NH3(a) → NH2(a) + H(a) on Ir(211) precovered with 1.6 hexafluoroacetylacetonato ligands/nm², 1.82 nm² cell, hfac: hexafluoroacetylacetonate by RPBE//rev-vdW-DF2 (remark: any barrier to entering the layer is left out) => energy of the activated complex relative to the reactant in the gas phase -0.04 eV
the reaction CH3CH2OH* → CH3CH2O* + H* on Ru(0001) precovered with 3.1 Me-amd per nm², 1.59 nm² cell, Me-amd: N,N'-dimethylacetamidinate by RPBE//rev-vdW-DF2 (remark: any barrier to entering the layer is left out) => energy of the activated complex relative to the reactant in the gas phase 1.93 eV
HCOOH* → HCOO* + H* on Mo(321) precovered with 3.0 (CH3)3CN/nm², simulation cell of 1.67 nm² in the surface plane by r2SCAN+rVV10//rev-vdW-DF2 (remark: the same calculation in rev-vdW-DF2 missed its lab check on clean surfaces' barriers; the layer has a lower arrangement that the search missed; counts from the reactant's rearranged layer; the search may have missed a lower arrangement of the layer; any barrier to entering the layer is left out) => energy of the activated complex relative to the reactant in the gas phase -1.24 eV
CO loss from adsorbed Rh(hfac)(CO)2, Rh(hfac)(CO)2* → Rh(hfac)(CO)* + CO*, on Rh(211) at an Al precoverage of 5.6 nm⁻², 1.78 nm² cell, hfac: hexafluoroacetylacetonate by rev-vdW-DF2 (remark: this method missed its lab check on clean surfaces' barriers) => energy of the activated complex relative to the reactant in the gas phase -5.22 eV